crystal, space group, case, method, remark, result
Hf4Si2CN, "P-3m1, #164", -, SOGGA, -, density of states within about 0.2 eV of the Fermi level 0.317 states/eV per atom
TaW7, "C2/m, #12", uniaxial strain ∥ [100]: +1.6%, r2SCAN meta-GGA, -, "density of states within about 0.2 eV of the Fermi level 0.354 states/eV per atom; energy relative to the unstrained cell 4.463 meV/atom; uniaxial stress, positive in tension 5.458 GPa"
IrS2, "R-3m, #166", -, rev-vdW-DF2, "doubtful: the average over energy may be far from the value at the Fermi level itself, and can even change the other way", density of states within about 0.2 eV of the Fermi level 0.926 states/eV per atom
YCu2Sn2, "P4/nmm, #129", +2% biaxial (001) strain at constant perpendicular cell length, r2SCAN meta-GGA, doubtful, density of states within about 0.2 eV of the Fermi level 0.310 states/eV per atom
TiMnIrRu, "P4_2/mmc, #131", -, HSE06 hybrid DFT, -, density of states within about 0.2 eV of the Fermi level 0.370 states/eV per atom; spin polarisation near the Fermi level 75.92 %; largest spin moment on one atom 4.078 μB
LuNb2Al4, "I4/mmm, #139", -, WC, -, density of states within about 0.2 eV of the Fermi level 0.494 states/eV per atom
Pd2Se, "P6_3/mmc, #194", lattice fixed to that of Pd2Te, optB88-vdW, -, density of states within about 0.2 eV of the Fermi level 0.732 states/eV per atom
ZrAu2Al, "P6_3/mmc, #194", -, SOGGA, -, density of states within about 0.2 eV of the Fermi level 0.472 states/eV per atom
ZnPtSn, "F-43m, #216", -, r2SCAN meta-GGA, -, density of states within about 0.2 eV of the Fermi level 0.361 states/eV per atom; mean Fermi velocity 11.48 10⁵ m/s; shear modulus (Hill average) 24.71 GPa; Young's modulus (Hill average) 69.42 GPa; elastic constant C11 145.9 GPa; elastic constant C12 108.8 GPa
AuAg2Sn4, "C2/m, #12", (001) in-plane biaxial strain of +3%, DFT (PBEsol), -, "density of states within about 0.2 eV of the Fermi level 0.425 states/eV per atom; energy relative to the unstrained cell 11.65 meV/atom; mean in-plane stress, positive in tension 2.507 GPa"
HfNb2Cr2N5, "Imm2, #44", -, TASK, -, density of states within about 0.2 eV of the Fermi level 0.421 states/eV per atom; spin polarisation near the Fermi level 15.08 %; largest spin moment on one atom 3.308 μB
Cu4AgAl, "C2/m, #12", -, PBEsol+D3(BJ), -, density of states within about 0.2 eV of the Fermi level 0.297 states/eV per atom